Calculated properties

formula & space group & theory & result \\
\hline
orthorhombic Zn$_{2}$Cu$_{3}$Ni$_{3}$ & Pmmm, no. 47 & r²SCAN & first-neighbor distance r(Ni–Zn) 2.47 Å; first-neighbor distance r(Ni–Cu) 2.48 Å; closest Cu–Cu contact distance 2.50 Å \\
tetragonal Pt$_{5}$NiNb & P4/mmm, no. 123 & r²SCAN & Ni spin moment magnitude (with SOC) 0.93 μ_B; total spin magnetic moment with spin-orbit coupling 1.65 μB per formula unit \\
monoclinic Nb$_{5}$Se$_{8}$ & C2/m, no. 12 & r²SCAN & intraband plasma frequency 1.63 eV; v$_{F}$,rms 2.49 ×10⁵ m/s; resistivity–mean free path product (ρλ) 50.7 ×10⁻¹⁶ Ω m²; minimum plasma frequency 1.17 eV; highest plasma frequency ω$_{p}$ in any direction 2.27 eV; ρλ product along the best axis 26.8 ×10⁻¹⁶ Ω m² \\
monoclinic UK$_{2}$Br$_{4}$Cl$_{2}$ & C2/m, no. 12 & r²SCAN+U & spontaneous magnetization 0.074 T \\
monoclinic Ag$_{2}$PoS$_{3}$ & Cc, no. 9 & r²SCAN & average Bader volume per Ag atom 20.7 Å3; average Bader volume per Po atom 22.9 Å3; average Bader volume per S atom 24.5 Å3 \\
tetragonal ZnIr$_{4}$ & I4/m, no. 87 & r²SCAN & average Bader volume per Ir atom 15.2 Å3; average Bader volume per Zn atom 9.4 Å3 \\
orthorhombic Pt$_{4}$NiFe & Cmmm, no. 65 & r²SCAN & site-projected magnetic moment of Fe 3.46 μ_B; site-projected magnetic moment of Ni 1.04 μ_B \\
tetragonal AlRh$_{5}$Sc$_{4}$ & P4/mmm, no. 123 & r²SCAN & unscreened plasma energy of the conduction electrons 2.69 eV; unscreened plasma energy (minimum over polarisation directions) 2.53 eV; lowest-energy plasmon 11.38 eV; negative of the ratio of the real to the imaginary part of the permittivity at 633 nm 0.37; percentage of solar radiation absorbed by an opaque slab 42 %; luminous transmittance of a 10 nm thick film 40 % \\
columbite-(Mn) (Nb$_{2}$MnO$_{6}$) & - & HSE & theoretical lowest direct bandgap 3.67 eV \\
monoclinic Na$_{2}$C$_{6}$O$_{6}$S$_{2}$Cl$_{4}$·2H$_{2}$O & P2$_{1}$/c, no. 14 & r²SCAN+rVV10 & average Bader volume per Na atom 8.6 Å3; average Bader volume per H atom 2.0 Å3; average Bader volume per C atom 9.1 Å3; average Bader volume per O atom 17.6 Å3; average Bader volume per S atom 5.0 Å3; average Bader volume per Cl atom 24.9 Å3 \\
monoclinic CsNa$_{2}$Be$_{6}$B$_{5}$O$_{15}$ & C2, no. 5 & r²SCAN & bulk modulus B 109 GPa \\
tetragonal Nb$_{5}$TaTi$_{2}$ & I4/mmm, no. 139 & r²SCAN & ρλ along the worst axis 8.64 ×10⁻¹⁶ Ω m² \\
Ra3ThSe7 & Imm2 & r²SCAN+rVV10 & formation energy -1.85 eV per atom \\
tetragonal AuCu$_{2}$AsSe$_{4}$ & I$\bar{4}$2m, no. 121 & r²SCAN & D(E$_{F}$) with spin-orbit interaction 0.14 per eV per atom \\
rhombohedral HfScSb$_{2}$ & R$\bar{3}$m, no. 166 & r²SCAN & 5p-projected electron count per Sb site in the occupied bands 3.9; DOS-weighted average of E − E$_{F}$ over occupied Sb 5p states -3.44 eV \\
tetragonal ZnIrCo & I4mm, no. 107 & r²SCAN & average Bader volume per Co atom 10.7 Å3; average Bader volume per Ir atom 17.0 Å3; average Bader volume per Zn atom 10.7 Å3 \\
rhombohedral U$_{3}$MgK$_{4}$N$_{8}$ & R$\bar{3}$m, no. 166 & r²SCAN shifted to the HSE06 gap & energy at which direct absorption first reaches 1 per micrometre 2.94 eV; theoretical onset energy in excess of the band gap E$_{g}$ 0.35 eV; energy at which direct absorption first reaches 10 per micrometre 3.29 eV; 589 nm absorption coefficient due to k-conserving transitions 0.00 per μm; maximum theoretical PV efficiency for a 0.5-micrometer-thick absorber (direct absorption only) 4.3 % \\
LaRh2GaAs & P4/nmm & r²SCAN & perceptual lightness L* 73; CIE 1976 a* coordinate 1; CIE b* -2; CIELAB chroma 2 \\
tetragonal Al$_{4}$AuPd$_{3}$Sr$_{2}$ & P$\bar{4}$m2, no. 115 & r²SCAN & intraband plasma frequency 4.77 eV; v$_{F}$,rms 5.87 ×10⁵ m/s; resistivity–mean free path product (ρλ) 13.6 ×10⁻¹⁶ Ω m²; minimum plasma frequency 3.83 eV; highest plasma frequency ω$_{p}$ in any direction 5.17 eV; ρλ product along the best axis 11.1 ×10⁻¹⁶ Ω m² \\
tetragonal InNi$_{2}$CoB & P4/mmm, no. 123 & r²SCAN & hyperbolic bandwidth 0.00 eV; average interband contribution to Im(ε) in the 800–2500 nm range 37 \\
hexagonal AlInMo$_{4}$C$_{2}$ & P$\bar{6}$m2, no. 187 & r²SCAN & shear modulus 108 GPa; modulus of elasticity in tension 272 GPa; lateral contraction ratio ν 0.27; density 8.22 g/cm³; bulk modulus under hydrostatic loading 193 GPa; A$_{U}$ 0.09 \\
Sr3Ga3NbSi2O14 & P321 & r²SCAN & 4s-projected electron count per Ga site in the occupied bands 0.5; barycentre of the filled part of the Ga 4s band referenced to the valence band edge E$_{v}$ -5.56 eV; 4p-projected electron count per Ga site in the occupied bands 0.8; barycentre of the filled part of the Ga 4p band referenced to the valence band edge E$_{v}$ -3.30 eV; 4d-projected electron count per Nb site in the occupied bands 2.5; barycentre of the filled part of the Nb 4d band referenced to the valence band edge E$_{v}$ -3.17 eV \\
trigonal PuCoNaCl$_{6}$ & P$\bar{3}$1c, no. 163 & r²SCAN+U & average Bader volume per Na atom 9.8 Å3; average Bader volume per Co atom 10.7 Å3; average Bader volume per Pu atom 20.6 Å3; average Bader volume per Cl atom 32.1 Å3 \\
tetragonal Al$_{2}$ZnPd$_{9}$ & P4/mmm, no. 123 & r²SCAN & N(E$_{F}$) 0.82 per eV per atom \\
tetragonal HgCdSe$_{4}$C$_{4}$N$_{4}$ & I$\bar{4}$, no. 82 & r²SCAN & C$_{11}$ 22.2 GPa; C$_{12}$ 7.6 GPa; C$_{13}$ 6.3 GPa; C$_{33}$ 6.1 GPa; C$_{44}$ 4.2 GPa; C$_{66}$ 2.0 GPa \\
orthorhombic FeBa$_{3}$O$_{5}$ & Pnma, no. 62 & r²SCAN+U & C$_{11}$ 95.8 GPa; C$_{12}$ 54.1 GPa; C$_{13}$ 38.8 GPa; C$_{22}$ 133 GPa; C$_{23}$ 44.0 GPa; C$_{33}$ 103 GPa \\
triclinic FeBi$_{25}$O$_{39}$ & P1, no. 1 & r²SCAN+U & electron DOS effective mass 0.91 m_0; electron effective density of states (Nc) at room temperature 2.2e+19 cm⁻³; energy difference from the first conduction band to the next with the same spin 0.01 eV; energy distance to the bottom of the conduction band of opposite spin 0.05 eV; m$_{h}$ 3.5 m_0; m*$_{DOS}$,h 2.2 m_0 \\
monoclinic CrGdOSe$_{2}$ & C2/m, no. 12 & r²SCAN & mean Bader charge on gadolinium atoms 2.03 e; mean Bader charge on chromium atoms 1.35 e; mean Bader charge on oxygen atoms -1.34 e; mean Bader charge on selenium atoms -1.01 e \\
trigonal GaInBaF$_{6}$ & P3m1, no. 156 & r²SCAN & theoretical V(∂E$_{g}$^dir/∂V) 0.02 eV; bulk modulus under hydrostatic loading 44.1 GPa \\
monoclinic C$_{10}$H$_{16}$N$_{2}$O$_{4}$ & P2$_{1}$/c, no. 14 & r²SCAN+rVV10 & 2p-projected electron count per C site in the occupied bands 2.8; barycentre of the filled part of the C 2p band referenced to the valence band edge E$_{v}$ -4.47 eV; 1s-projected electron count per H site in the occupied bands 0.7; barycentre of the filled part of the H 1s band referenced to the valence band edge E$_{v}$ -4.92 eV; 2p-projected electron count per O site in the occupied bands 4.7; barycentre of the filled part of the O 2p band referenced to the valence band edge E$_{v}$ -3.17 eV \\
rhombohedral NpLi$_{2}$NaCl$_{6}$ & R3, no. 146 & r²SCAN & average volume per atom 23.8 Å^3/atom \\
Ca4Cu & C2/m & r²SCAN & Im ε$_{inter}$ at ħω = 0.5 eV 89; Im ε$_{inter}$ at ħω = 0.75 eV 44; Im ε$_{inter}$ at ħω = 1 eV 24; Im ε$_{inter}$ at ħω = 1.25 eV 12; Im ε$_{inter}$ at ħω = 1.5 eV 7.5; Im ε$_{inter}$ at ħω = 2 eV 3.8 \\